Within PBEsol, Li2MgGa [F-43m, no. 216] is found to have a bulk modulus K of 36 GPa. Within r²SCAN+rVV10, tungsten dioxide (WO2) [Pbcn, no. 60] is found to have a bulk modulus K of 293 GPa. Within r²SCAN, CaAuO2 [Cmce, no. 64] is found to have a bulk modulus K of 99 GPa. SrBe11As2P6 [I-4m2, no. 119] was studied in r²SCAN+rVV10, where its bulk modulus K equals 88 GPa.